formula	symmetry	system	theory	remark	result
aqueous conversion of [Ag(C2H7NO)(H2O)]⁺ (distorted T-shaped, singlet, ligand bound by 1 alcohol OH and 1 amine N, protonated at coordinated alcohol O) to [Ag(C2H7NO)(H2O)]⁺ (linear, singlet, ligand bound by 1 amine N, protonated at alcohol O)	-	ligand, in any protonation state: ethanolamine	PBE0-D3(BJ)/SMD//B3LYP-D4 with no outer waters	not checked against measurements	ΔG°(25 °C) 0.8 kJ mol⁻¹
Ir(111) surface with a 1/4 ML (2×2) oxygen overlayer in fcc hollow sites	-	surface O atom (bonded to 2 Si of the adsorbate; 1.3 Å above the adsorbate-free surface's top heavy atom) beside reacted Si2H6 (split into HOSi (with O from the slab, on Ir), 4 × H (on Ir) and SiH (on Ir and O)), areal coverage of 0.98 per square nanometer	r²SCAN on r²SCAN+rVV10 geometries	other products may be lower	Bader effective charge of oxygen in the ground state -1.58 e; QTAIM charge of O in the presence of the core hole, including the hole's charge -0.97 e
SiHCH3* → CH3* + SiH* on Si-terminated CoSi2(111)	-	-	r²SCAN+rVV10//rev-vdW-DF2	the same calculation in rev-vdW-DF2 missed its lab check	forward barrier Ea,fwd, referenced to the adsorbed reactant 1.37 eV
gas-phase DI channel e⁻ + TiI2 → 2e⁻ + TiI⁺ + I	-	-	r²SCAN-D4//ωB97X-D3(BJ)	not checked against measurements; includes a large, rough spin-orbit shift	thermochemical threshold at 0 K 10.46 eV
clean AlN(000-1)-2×2 with Al adatoms	-	reaction SiH4(g) → SiH3* + H* (dissociative adsorption; SiH3 goes to the Al adatom and H to the N rest atom) at an adatom and the nearest rest atom (bare Al and bare N), 1.00 nm² cell	transition-state theory on ωB97M-V//r²SCAN+rVV10	r2SCAN+rVV10 missed its lab check on barriers; a lower path may exist	log10 r (r in s⁻¹ per free site), from the gas phase at 1 Torr and 1100 °C 4.5; log10 r (r in s⁻¹ per free site), from the gas phase at 1 Torr and 1350 °C 4.5; log10 r (r in s⁻¹ per free site), from the gas phase at 1 Torr and 1600 °C 4.4; common logarithm of the rate constant in s⁻¹ for the adsorbed reactant to cross the barrier at 1100 °C 11.7; common logarithm of the rate constant in s⁻¹ for the adsorbed reactant to cross the barrier at 1350 °C 11.8; common logarithm of the rate constant in s⁻¹ for the adsorbed reactant to cross the barrier at 1600 °C 11.9
TiN(100) clean surface	-	reaction Si2Cl6 → SiCl3* + SiCl3* (dissociative adsorption; SiCl3 = trichlorosilyl), surface supercell of 1.16 nm²	RPBE//r²SCAN+rVV10	not checked against measurements	adsorption energy before reaction, E(adsorbed) − E(separated) -0.46 eV; energy change on going from the separated reactants to the product -0.45 eV; product energy referenced to the separated reactants, at the energetically preferred site found -1.27 eV
aqueous-phase HF2⁻ attack cleaving the Zr–N linkage of the Zr(OH)3-NH2 cluster representing an oxidized zirconium nitride surface	-	3 added explicit waters, c(etchant) = 1 mol/L, via initial addition of the new group to the metal	LC-ωPBE-D3(BJ)/SMD//B3LYP-D4	this method missed its lab check; includes the metal's uptake of water; the metal may hold too few waters	Gibbs free energy of the reactant complex relative to the separated reactants at 25 °C -91.9 kJ mol⁻¹; G_rel of the 1st TS (forming Zr–F bond, 25 °C, zero at separated reactants) -56.1 kJ mol⁻¹; Gibbs free energy of the first intermediate (bond intact, new non-water ligand on the metal) relative to the separated reactants at 25 °C -128.5 kJ mol⁻¹; Gibbs free energy of TS2 (Zr–F bond formation) relative to the separated reactants at 25 °C -96.8 kJ mol⁻¹; Gibbs free energy change at 25 °C from the separated reactants to the second intermediate, with the bond intact and a new non-water ligand on the metal center -155.7 kJ mol⁻¹; Gibbs free energy change from the isolated reactants to transition state 3 (zirconium–nitrogen bond scission) at 25 °C -108.9 kJ mol⁻¹
oxygen vacancy with incorporated chlorine near the interface between amorphous HfO2 and the amorphous In2O3 beneath it	-	0.0 angstroms inside the HfO2 (amorphous) from interface 1	hybrid DFT (HSE06)	one site in one model; shallow levels aren't counted	thermodynamically stable charge state for all Fermi levels in the gap of amorphous In2O3 1 e
gaseous Bi(SiH3)⁺	-	doublet, cation of: (silyl)bismuth	ωB97X-D3(BJ)	-	distance between Bi and Si 2.630 Å
gas-phase reaction Zr(nBu)(NMe2)3 → Zr(NMe2)3 + nBu	-	-	a collision-limit estimate on ωB97M-V//PBE0-D3(BJ)	not checked against measurements	upper limit of log10 k∞ (k∞ in s⁻¹) at 200 °C -12.5; upper limit of log10 k∞ (k∞ in s⁻¹) at 300 °C -6.8; upper limit of log10 k∞ (k∞ in s⁻¹) at 400 °C -2.8
α-cristobalite SiO2(101) with 4.9 single silanols per nm²	-	Cl atom (in Cl2HfO; bonded to Hf; accepting an H bond from O; one of 2 alike) of the adsorbed product of the step O-HfCl3* + O → O-HfOCl2* + Cl (earlier: HfCl4 binds at O-H and loses Cl as HCl), coverage 0.61 per nm²	r²SCAN ΔSCF on r²SCAN+rVV10 geometries	not checked against measurements; the product may have lower forms	ΔBE(Cl 2p3/2) vs. Cl bonded to Hf in HfCl4(g) -1.07 eV; initial-state contribution to the chlorine 2p3/2 chemical shift from chlorine bonded to hafnium in HfCl4 vapour -0.49 eV; final-state contribution to the Cl 2p3/2 core-level shift relative to Cl bonded to Hf in gas-phase HfCl4 -0.58 eV
individual Cu adatom on Ru(0001) in the presence of 0.25 ML of coadsorbed C	-	-	transition-state theory on r²SCAN+rVV10	not checked against measurements; the added element's arrangement is assumed	per-path rate constant for hopping in the lowest-barrier direction at 25 °C 6.4e+07 s⁻¹; per-path rate constant for hopping in the lowest-barrier direction at 100 °C 5.5e+08 s⁻¹; per-path rate constant for hopping in the lowest-barrier direction at 250 °C 6.3e+09 s⁻¹; per-path rate constant for hopping in the lowest-barrier direction at 400 °C 2.5e+10 s⁻¹
a free-standing (-111) film of 5 cation layers cut from monoclinic (P21/c) Hf0.5Zr0.5O2	-	Hf and Zr in alternate planes, at +3% biaxial strain, bare	PBEsol on r²SCAN+rVV10 geometries	not checked against measurements	surface energy (mean of both faces, relative to the equally strained crystal) 1.2 J m-2; energy above the unstrained bulk P21/c phase 438.0 meV per cation; energy of the bulk counterpart under the same strain above the strain-free bulk P21/c phase 76.5 meV per cation; abs. face-to-face vacuum-level offset 0.01 eV
(111)-oriented diamond with hydrogen termination (one H per topmost C)	-	loss peak (mostly the C-H stretch of CH bonded to three C) in the infrared difference spectrum (after less before, reacting groups only, field normal to the surface, 20 cm-1 line width) of the step C-H* + SiMe3(NMe2) → C-SiMe3* + HNMe2, simulation cell of 0.9 nm²	r²SCAN+rVV10	not checked against measurements; the product may have lower forms	loss of infrared intensity per cell, expressed as that of a single line of equal height 60 km/mol
(2×1)-reconstructed Si(100) surface with each dimer atom capped by a single H	-	band of the antisymmetric C-H stretch of CH3 bonded to Si (6 modes per cell) at the reacting site after the step Si-H* + SiMe3(NMe2) → Si-SiMe3* + HNMe2, simulation cell of 1.2 nm²	rev-vdW-DF2	the product may have lower forms	harmonic band position averaged over modes with intensities as weights 3008 cm^-1
c-indium oxide	-	V_In-N_O complex, charge +2, on the In site with 6 O at 2.13 to 2.23 Å, atom: O with 1 N at 1.26 Å and 1 In at 2.39 Å, 1.3 Å from the defect	HSE06 ΔSCF on r²SCAN geometries	such values missed their lab check	O 1s BE shift vs. pristine crystal 4.15 eV
gallium arsenide	-	O_As defect, charge 0, spin 1/2, about C3v symmetry, nucleus: O with 3 Ga at 2.01 Å, part of the defect, 3.03 Å from the atom with the most spin	hybrid DFT (HSE06)	this charge is never the stable one	principal component of A(¹⁷O) with the smallest absolute value -135 MHz; principal component of A(¹⁷O) with the second-largest magnitude -135 MHz; principal component of A(¹⁷O) with the largest absolute value -152 MHz; core-polarization contribution to the ¹⁷O isotropic hyperfine coupling constant 1.63 MHz
amorphous indium gallium oxide with an atomic In:Ga ratio of 1:1	-	O atom (bonded to 1 In and 2 Ga; 2.82 Å from the defect) at an O vacancy holding one H (charge +1; as H on metal; the missing O was bonded to 2 In and 1 Ga; nearest metals In at 1.8 Å, In at 2.0 Å, Ga at 2.8 Å, In at 3.6 Å and Ga at 3.7 Å)	DFT (r2SCAN)	such values missed their lab check; a learned potential made the glass; includes a lasting rearrangement of the glass	¹⁷O C_Q 6.02 MHz; asymmetry parameter of the nuclear quadrupole interaction 0.27
nonpolar orthorhombic Pbcn polymorph of HfO2 at an Al cation fraction of 6.25% and a compensating O-vacancy site fraction of 1.56%	-	εxx = εyy = -2% referred to the polar phase's (001) plane, this phase's own lowest-energy orientation, one SQS realization, Hf30Al2O63	r²SCAN+rVV10	-	mean net Bader charge of Al 2.60 e; mean net Bader charge of Hf 2.73 e; mean net Bader charge of O -1.38 e
one V atom on free-standing monolayer 1H-WS2 with one S vacancy in the upper face	-	-	rev-vdW-DF2 on r²SCAN+rVV10 geometries	the same calculation in r2SCAN+rVV10 missed its lab check	maximum binding energy over all sites, relative to the free atom (positive = bound) 4.09 eV; penetration transition-state energy vs. free atom -0.05 eV; energy relative to an adatom on the pristine sheet at its deepest site -1.88 eV; transition-state energy of through-layer migration, adatom on the pristine layer as reference 2.16 eV
titanium-doped Hf0.5Zr0.5O2 in the polar Pca2_1 phase, Ti on 6.25% of cation sites	-	biaxially strained (-2%) (001) film, single Hf15Zr15Ti2O64 SQS, coherent polarization reversal through the tetragonal structure	DFT (r2SCAN)	not checked against measurements	total energy change on polarization reversal with the dopant configuration frozen 2.7 meV per formula unit; Ps = ΔP/2 along the c axis 59.4 μC cm⁻²
rhodium aluminide	No. 221	cleavage fracture on (111) planes, interlayer spacing 0.86 Å at the cut, Al termination on one face and Rh on the other	DFT (r2SCAN)	-	unrelaxed E_sep (opening δ = 1.4 Å) 3.473 J m-2; unrelaxed E_sep (opening δ = 1.9 Å) 4.292 J m-2; unrelaxed E_sep (opening δ = 2.6 Å) 4.863 J m-2; unrelaxed E_sep (opening δ = 3.6 Å) 5.155 J m-2; decohesion energy for complete rigid separation 5.254 J m-2
TiO2 in the rutile structure with Al on 1 of the Ti sites and H on 1 of the interstitial sites in 8 formula units	-	(101) layer lattice-matched by strain to RuO2, lowest in energy of the arrangements tried, space group P1, parent rutile cell axes, single domain under constant strain at 0 K	DFT (LDA)	the same calculation in r2SCAN+rVV10 missed its lab check; for one orientation of the dopants; undoped rutile TiO2 comes out much too soft	smallest principal static dielectric constant εs,min 64.8; second-largest principal static dielectric constant 110; maximum principal static relative permittivity 120
sinoite (disilicon dinitride oxide)	-	Cu_i defect	G0W0 from r²SCAN + r²SCAN relaxation energies	a lower state may be missing; less sure for a partly filled d or f shell; the carriers may be the host's own; the host's gap may be too narrow; not converged with the cell's size; not checked against measurements	transition level ε(1-/1+) measured from the VBM 5.29 eV
a-Al2O3/a-InGaZn4O7 stack	-	O atom (bonded to 1 H at 0.96 Å, 2 Zn at 1.97 to 2.08 Å and 1 In at 2.22 Å; bonded to the added H; 2.9 Å into the amorphous InGaZn4O7 from the interface) at Al on Zn's site with added H (charge +2; 2.2 Å into the amorphous InGaZn4O7 from the interface) in a stack	PBEsol ΔSCF on HSE06 geometries	atoms' shifts narrowly missed their lab check; one small model of the interface; includes a wider rearrangement of the stack	O 1s chemical shift relative to the same atom in the absence of the defect 2.20 eV; initial-state contribution to the O 1s core-level shift relative to the same atom without the defect 1.34 eV; core-hole screening contribution to the O 1s shift with respect to the same atom in the absence of the defect 0.86 eV
gas-phase reaction ZrCl3(SH) → ZrCl3 + SH	-	-	a collision-limit estimate on PBE0-D3(BJ)	not checked against measurements	upper limit of log10 k∞ (k∞ in s⁻¹) at 200 °C -22.6; upper limit of log10 k∞ (k∞ in s⁻¹) at 300 °C -15.7; upper limit of log10 k∞ (k∞ in s⁻¹) at 400 °C -10.9
short-circuited ZrB2(0001)/HfO2(001)/ZrB2(0001) capacitor with a polar Pca2_1 film and B-terminated electrodes	-	single-domain film of 8 cation layers, sharp interfaces, ZrB2 (AlB2 structure) strained to the film lattice, P relative to cubic fluorite	RPBE on r²SCAN+rVV10 geometries	the same calculation in r2SCAN+rVV10 missed its lab check; includes any change in the interface's bonding	ΔΦB for electrons (P away from electrode − P toward electrode) -0.71 eV
CsCl-type NiAl(110) with 7.5 F atoms per nm², deposited at random and annealed	-	mean of 2 samples, 93 Å² surface cell	DFT (r2SCAN)	not checked against measurements	k∥-conserving fraction of electron reflection 0.38; fraction of electrons undergoing interband reflection 0.11
reaction NbBr5(g) + 13/2 SiH2I2(g) → NbSi2(s) + 5/4 SiBr4(g) + 13/4 SiI4(g) + 13/2 H2(g)	-	-	r²SCAN+rVV10//rev-vdW-DF2	this method missed its lab check, putting depositions too far uphill	E_elec(products) − E_elec(reactants) -1.89 eV; Gibbs free energy of reaction at 200 °C and 1 bar partial pressure of each gas -3.14 eV; Gibbs free energy of reaction at 300 °C and 1 bar partial pressure of each gas -3.35 eV; Gibbs free energy of reaction at 400 °C and 1 bar partial pressure of each gas -3.58 eV
[FeF2(OH)(H2O)]⁻ anion in water	-	distorted tetrahedral, quintet	ωB97M-V/SMD//B3LYP-D4 with no outer waters	-	Fe charge in Knizia's intrinsic atomic orbital scheme 1.41 e; mean partial charge per fluorine ligand in the intrinsic atomic orbital basis -0.85 e; intrinsic atomic orbital (IAO) charge of the hydroxo ligand -0.78 e; intrinsic atomic orbital (IAO) charge of the aqua ligand 0.07 e; charge of the most positive hydrogen atom in the intrinsic atomic orbital basis 0.431 e; spin population ρs(Fe) 3.75
non-crystalline AlF3	-	reaction Al* + 3 F* + 3 HCl(g) → Al vacancy + AlCl3(g) + 3 HF(g) at a top Al atom (originally bonded to 5 F), cell area 1.39 nm²	rev-vdW-DF2//r²SCAN+rVV10	r2SCAN+rVV10 missed its lab check on which materials etch; one site of one small amorphous model	overall reaction energy per atom removed 4.41 eV
Al2Ti	No. 65	Al_Ti defect, cell chosen so that a < b	r²SCAN + dilute-defect thermodynamics with r²SCAN vibrations	not checked against measurements; uses lower magnetic states in which it wasn't relaxed	log₁₀ of the thermal-equilibrium defect concentration per lattice site at 400 °C at exact stoichiometry -8.5; log10 of the equilibrium defect site fraction (per lattice site) at 400 °C, 0.2 at.% Al excess -2.7; log10 of the equilibrium defect site fraction (per lattice site) at 400 °C, 0.2 at.% Ti excess -14.3